compound	space group	case	functional	result
tetragonal Zr2Ni2Pd	P4/mbm, tetragonal	-	anisotropic Eliashberg theory in r2SCAN	superconducting transition temperature from anisotropic Eliashberg theory in r2SCAN, including any correction for spin-orbit coupling 0.4 K
Co6(P3O10)(P2O7)2	P21/m	-	r2SCAN+U	shear modulus G 46 GPa; elastic modulus (E) 120 GPa
orthorhombic Ga2AlN3	Cmc21, orthorhombic	-	HSE06	formation energy per atom -0.88 eV per atom
orthorhombic Bi2SeS2	Pnma, orthorhombic	wavelength: 940, thickness: 800, diameter: 10, bias: 2.8, gap: HSE06, bands: hse06	AMSET (on HSE06's bands)	electron mobility in the photodiode 37.6 cm²/Vs; hole mobility in the photodiode 7.0 cm²/Vs